Simulation summary

Q: What does ωB97M-V//ωB97X-D3(BJ) give for the gas-phase dissociative electron attachment e⁻ + SnMe3(iPr) → SnMe3 + iPr⁻ (remark: not checked against measurements)?
A: The 0 K thermochemical threshold energy is 2.94 eV.

Task: estimate the DFT (PBEsol) result for interstitial O in a stack of monoclinic ZrO2(010) between TiN(001) electrodes with 5.5 more O per nm² (2.4 Å inside the electrode from interface 1, 9.2×10¹³ per cm²) (remark: one site in one model; the defect moves or rebonds away from this site; not checked against measurements).
Answer: formation energy at the metal gate Fermi level, chemical potential from O₂ molecules -1.00 eV

Task: estimate the r2SCAN + SOC + Boltzmann transport with a constant mean free path result for Sc₃TlB (Pm3̄m) (r2SCAN lattice parameters and atomic positions) (remark: the same calculation in r2SCAN missed its lab check).
Answer: ordinary low-field Hall coefficient RH at 295 K (negative for electrons) 5.49 ×10⁻¹⁰ m³/C

Task: estimate the rev-vdW-DF2 result for an adlayer of Cp on Mo(110) (1.75 nm² cell) (remark: not checked against measurements).
Answer: average formation energy per adsorbate with respect to CH₄ and H₂ gases, 4.0 adsorbates/nm² 4.13 eV

Q: What does transition-state theory on r2SCAN+rVV10 give for FC6H4NH2 adsorbed on amorphous SiO₂ with 4.1 OH/nm² (1.45 nm² supercell, gas pressure 10 Pa) (remark: not checked against measurements; one patch of a glass that a learned potential made; the slab has a lower form)?
A: The log10 θeq of the intact molecule at 250 °C, neglecting reactions is -3.9.

Q: What does rev-vdW-DF2 give for CH₃C(N)NH* on Al/Co-terminated CoAl(110)?
A: The shortest C-Co distance (adsorbate C, surface Co) is 2.05 Å, the shortest N-Al distance (adsorbate N, surface Al) is 1.86 Å, the shortest N-Co distance (adsorbate N, surface Co) is 1.89 Å, the d(C–H) in the adsorbate is 1.10 Å, the C–C bond distance in the adsorbate is 1.50 Å and the r_max(C–N), adsorbate-internal bonds is 1.38 Å.

Task: estimate the LAK on r2SCAN geometries result for an O atom (bonded to 1 In, 2 Ga and 1 Zn at 1.90 to 2.19 Å) in low-density a-InGaZnO₄ (ρ = 5.53 g/cm³) (defect-free, melt-quenched sample 2) (remark: such values missed their lab check; a learned potential made the glass).
Answer: electric quadrupole coupling constant C_Q of the O-17 nucleus 3.09 MHz

Task: estimate the hybrid DFT (HSE06) result for Wᵢ in cubic BAs (using elemental reference phases for the atomic chemical potentials) (remark: a lower state may be missing; a hybrid suits this metal reservoir poorly; not checked against measurements).
Answer: defect formation enthalpy with the Fermi energy at midgap 6.40 eV, equilibrium charge state for a mid-gap Fermi level 0.00 e, defect formation energy at the valence band maximum (q = +2) 5.63 eV, defect formation energy at the valence band maximum (q = +1) 5.73 eV and defect formation energy at the valence band maximum (q = 0) 6.40 eV

Q: What does harmonic transition-state theory on rev-vdW-DF2 give for the reaction IrCp(CO)2* + O* → IrCp(CO)* + CO2* on Ir(111) (remark: this method missed its lab check on barriers; a lower minimum than the products' lies just after the saddle; only an estimate, as no saddle converged)?
A: The common logarithm of the rate constant of the back reaction in s⁻¹ per site, at 300 °C and unit coverages is 7.4.

Q: What does DFT (r2SCAN) give for B_{P} in zinc blende GaP (remark: the spin is unsure)?
A: The unpaired electron count at charge -1 is 1, the unpaired electron count at charge -2 is 0.0 and the B site-projected magnetic moment inside the PAW augmentation sphere, defect charge -1 is 0.12 μB.

Q: What does a mean-field microkinetic model on r2SCAN+rVV10//rev-vdW-DF2 (worse than guessing on published processes) give for thermal ALD of Mo3Si on Si-terminated Mo3Si(110) from MoOCl4, then Si2Cl6, then H2 (doses: 10 Pa for 2 s then 100 Pa for 10 s then 100 Pa for 10 s, with 5 s purges) (remark: this model missed its lab check; some by-products' volatility is assumed; saturation is unsure, as dense layers rebuild the surface; no growth of Mo3Si, with solid MoO2 favoured; that may be false, as this functional puts deposition too far uphill; the amount may depend on the film's assumed reach)?
A: The net Mo growth per cycle at 300 °C is 0.00 atoms/nm² and the net Si growth per cycle at 300 °C is 0.035 atoms/nm².

Q: What does RPBE ΔSCF on r2SCAN+rVV10 geometries give for a surface Ru atom (bonded to 6 Al and 4 Ru, and to Cl and Mo of the adsorbate; 0.3 Å above the adsorbate-free surface's top heavy atom) beside intact adsorbed MoO2Cl2 on pristine RuAl(110) (adsorbed at a surface density of 1.00 × 10¹⁴ per cm²) (remark: its lab check passed, but had no case like this; partly dissociated, with a bond stretched by over 18%; at best metastable, as a reacted form is lower)?
A: The ΔEB(Ru 3d5/2) relative to the substrate line is 0.48 eV.

Task: estimate the CCSD(T)//ωB97X-D3(BJ) result for the gas-phase dissociative electron attachment e⁻ + SiMe2(nPr) → SiMe2⁻ + nPr (remark: not checked against measurements).
Answer: 0 K thermochemical threshold energy 2.06 eV

Q: What does r2SCAN+rVV10 give for AlMe2(OiPr) adsorbed on TiN(111), with a full layer of NH in the places of the next N (undissociated, 1.08 molecules/nm²) (remark: an idealized termination)?
A: The adsorption-induced deformation energy of the surface is 0.92 eV, the E(adsorbate in adsorbed geometry) − E(relaxed free adsorbate) is 1.02 eV, the interaction energy between the deformed adsorbate and the deformed surface is -3.31 eV and the E_ads,nl (nonlocal dispersion part of the adsorption energy) is -0.59 eV.

Task: estimate the r2SCAN+rVV10 result for the band of the Si-H stretch of SiH bonded to three C (4 modes per cell) at the reacting site after the step Si-H* + MoO2Cl2 → Si-MoO2Cl* + HCl on (0001) face of 4H-SiC with each surface silicon capped by a single hydrogen atom (1.0 nm² supercell) (remark: the product may have lower forms).
Answer: position of the band's lowest-lying mode in the harmonic approximation 2214 cm⁻¹, upper end of the band's harmonic frequency range 2225 cm⁻¹, harmonic frequency (E ⊥ surface) 2222 cm⁻¹ and IR frequency in the harmonic approximation, with the E-field along the surface 2216 cm⁻¹

Task: estimate the r2SCAN+rVV10 result for wurtzite-type AlN with indium substituted on 12.5% and yttrium on 12.5% of the cation sites (unstressed single-domain crystal, disorder represented by a single Al₃₆In₆Y₆N₄₈ quasirandom cell) (remark: not checked against measurements).
Answer: e33 1.70 C m⁻², e31 -0.70 C m⁻², e15 -0.40 C m⁻² and piezoelectric modulus e31,f of a laterally clamped film -1.38 C m⁻²

Q: What does r2SCAN+rVV10 with HSE06 band edges give for Si_{Te} in sphalerite ZnTe (remark: such peaks were too low in GaN)?
A: The peak emission energy Eem for electron capture at charge -1 (if radiative) is 0.95 eV.

Task: estimate the hybrid DFT (HSE06) result for N on O's site in a stack of amorphous SiO₂ between Mo(110) electrodes with 1.8 more O per nm² (in amorphous SiO₂, 4.7 Å from the outermost electrode layer at interface 1, site with 2 Si nearest neighbours, areal density 8.9×10¹³ cm⁻²) (remark: one site in one model).
Answer: defect charge state in electronic equilibrium with the electrode -1 e, electron transfer to the electrode from the defect (QTAIM/Bader), number of electrons -0.42, N–Si bond length, the shortest bond of the N atom 1.6 Å and QTAIM atomic charge of N -2.32 e

Q: What does DFT (r2SCAN) give for an O atom (bonded to 2 In and 1 Ga; 2.96 Å from the defect) at an O vacancy (charge 0; the missing O was bonded to 3 In and 1 Ga; nearest metals Ga at 1.4 Å, In at 1.8 Å, In at 2.3 Å, In at 2.9 Å and Ga at 3.7 Å) in amorphous In-Ga-Zn oxide (In:Ga:Zn = 3:2:1) (remark: not checked against measurements; a learned potential made the glass; the structure isn't a minimum in HSE06; with the core hole its sign may differ)?
A: The O 1s BE shift (initial state only) vs. mean O BE of the defect-free film is 0.04 eV and the O 1s binding energy shift without final-state effects, relative to the same atom in the absence of the defect is 0.11 eV.

Q: What does r2SCAN + T-matrix and Boltzmann transport give for Sr_{Al} in alpha-Al₂O₃ (R3̄c) (charge state -1, off-center Sr, free-carrier scattering neglected, defect concentration 1×10²⁰ cm⁻³) (remark: this method missed its lab check on dopants that give free carriers; the defect's scattering is probably a little low)?
A: The average inverse phonon lifetime due to defects at 2 THz is 1.4 ns⁻¹, the average inverse phonon lifetime due to defects at 3 THz is 17 ns⁻¹, the average inverse phonon lifetime due to defects at 4 THz is 190 ns⁻¹, the average inverse phonon lifetime due to defects at 6 THz is 150 ns⁻¹, the average inverse phonon lifetime due to defects at 8 THz is 150 ns⁻¹ and the average inverse phonon lifetime due to defects at 12 THz is 220 ns⁻¹.

Q: What does DFT (r2SCAN) give for Mo self-diffusion along the coincidence interface of Mo(110) with Ru(0001) (15:16 coincidence cell, rotation angle 24.7°, Ru strained by 3% and 0.9%) (remark: this method missed its lab check; an idealized interface)?
A: The Mo vacancy migration energy along [1̄11] is 1.34 eV and the Mo vacancy migration energy along [11̄2] is 1.34 eV.

Q: What does PW6B95-D3(BJ)//ωB97X-D3(BJ) give for the gas-phase formation of Ni(CH₂CHCH₂)(C₂H₅) and Zn(CH₂CHCH₂)(C₂H₅) from Ni(CH₂CHCH₂)₂ and Zn(C₂H₅)₂ via ligand exchange (remark: not checked against measurements; the saddle lies below the separated products)?
A: The enthalpy of the singlet transition state relative to the separated reactants at 298 K is 12.3 kJ mol⁻¹.

Q: What does r2SCAN+rVV10 give for the etch step (*Si)GeH(OH)2 + H2O(g) → *SiH + GeH(OH)3(g) (H2O breaking the last Ge-Si back bond) on Si(111) covered by 1 ML H (one per top Si atom) (surface unit cell of 1.15 nm²) (remark: this method missed its lab check on barriers)?
A: The forward activation barrier starting from the adsorbed reactant is 1.76 eV, the transition-state energy relative to the separated reactants is 1.34 eV and the transition-state energy relative to the adsorbed products is 1.46 eV.

Q: What does r2SCAN+rVV10 give for polar o-HfO₂ with 6.25% of the cations replaced by Cd and 3.12% of the O sites left vacant as compensation (zero stress, single Hf₃₀Cd₂O₆₂ SQS, homogeneous polarization switching via the tetragonal phase) (remark: this method missed its lab check; the tetragonal structure is distorted; real films switch at far lower fields)?
A: The ideal coercive field from the steepest point of the switching energy profile, forward is 17.2 MV/cm and the ideal coercive field from the steepest point of the switching energy profile, backward is 12.0 MV/cm.

Task: estimate the RPBE//rev-vdW-DF2 result for the reaction Ru(EtCp)(dmpd)* → Ru(dmpd)* + (EtCp)* on Ru(0001) (dmpd: 2,4-dimethylpentadienyl) (remark: an adsorbed state has a lower form, perhaps behind a barrier; a lower path, on which other bonds change too, may exist; DFT didn't follow the whole path; the saddle is mainly another motion than the bond's breaking; the reactant is unbound in this method, so this means little).
Answer: barrier height from the adsorbed reactant to the transition state 1.17 eV

Task: estimate the transition-state theory on ωB97M-V//PBE0-D3(BJ) result for the gas-phase reaction CuCp + H2O → Cu(OH) + CpH (remark: not checked against measurements; the saddle lies below the separated products; the barrier from the reactants' complex may be much higher).
Answer: common logarithm of the pseudo-unimolecular rate constant in s⁻¹ at 200 °C with the co-reactant at 100 Pa 0.2, common logarithm of the pseudo-unimolecular rate constant in s⁻¹ at 300 °C with the co-reactant at 100 Pa 1.4 and common logarithm of the pseudo-unimolecular rate constant in s⁻¹ at 400 °C with the co-reactant at 100 Pa 1.7

Task: estimate the harmonic transition-state theory on RPBE//rev-vdW-DF2 result for the reaction OH* → H* + O* on Si-terminated tetragonal MoSi2(112) precovered with 7.3 O per nm² (1.24 nm² surface supercell) (remark: the surface itself rearranges; the layer rearranges into a lower form than its reference; the layer has a lower arrangement that the search missed; counts from the reactant's rearranged layer; may include a further rebuilding of the surface).
Answer: lg(k_fwd/s⁻¹) at 200 °C 9.7, lg(k_fwd/s⁻¹) at 300 °C 10.3, lg(k_fwd/s⁻¹) at 400 °C 10.7 and common logarithm of the rate constant of the back reaction in s⁻¹ per site, at 300 °C and unit coverages -0.1

Task: estimate the r2SCAN+rVV10 result for N in place of O at the 180° domain wall on (100) in tetragonal BaTiO3 (with a and b clamped to SrTiO3, charge -1, defect at (0.5, 0.5, 0) of the non-polar parent's cell, one defect per 65 Å² of wall) (remark: not checked against measurements; uncorrected for its images' field, which can attract the wall).
Answer: Eb to the domain wall (positive if attractive) 0.008 eV and absolute energy difference between the two domains 0.000 eV

Q: What does r2SCAN+rVV10 give for polar o-HfO₂ with 3.12% of the cations replaced by Sr and 1.56% of the O sites left vacant as compensation ((001) film, 0% biaxial strain, one Hf₃₁SrO₆₃ SQS)?
A: The mass per unit volume is 10.312 g/cm^3 and the effective infrared-active mode frequency is 306 cm⁻¹.

Q: What does r2SCAN+rVV10 give for AlCl3 adsorbed on hydroxylated bixbyite In2O3(111), with 3.4 bridging OH per nm² (coverage 0.56 per nm², intact) (remark: at best metastable, as a reacted form is lower in r2SCAN+rVV10)?
A: The adsorption-induced deformation energy of the surface is 0.63 eV, the E(adsorbate in adsorbed geometry) − E(relaxed free adsorbate) is 1.01 eV, the interaction energy between the deformed adsorbate and the deformed surface is -4.91 eV, the E_ads,nl (nonlocal dispersion part of the adsorption energy) is -0.41 eV, the change in vibrational zero-point energy (ZPE) due to adsorption is 0.04 eV and the highest harmonic ν̃ of the adsorbate is 715 cm⁻¹.

Task: estimate the scalar-relativistic r2SCAN result for a free pair of neutral sodium and magnesium atoms (lowest state identified, spin-unrestricted SCF).
Answer: N↑ − N↓ at 0.8 Å separation 1, N↑ − N↓ at 0.9 Å separation 1, N↑ − N↓ at 1 Å separation 1, N↑ − N↓ at 1.1 Å separation 1, N↑ − N↓ at 1.2 Å separation 1 and N↑ − N↓ at 1.3 Å separation 1

Q: What does r2SCAN on HSE06 geometries give for the V_{O}–V_{Si} center in zircon-type HfSiO₄ (charge -3, spin 1/2, about Cs symmetry, nucleus: O with 1 Si at 1.60 Å and 2 Hf at 2.11 to 2.25 Å, 5.74 Å from the atom with the most spin) (remark: in a test radical the isotropic part was over 25% off the all-electron value)?
A: The isotropic ¹⁷O HFCC is -15.2 MHz and the oxygen-17 anisotropic hyperfine constant b, defined by A∥ = a + 2b is -1.10 MHz.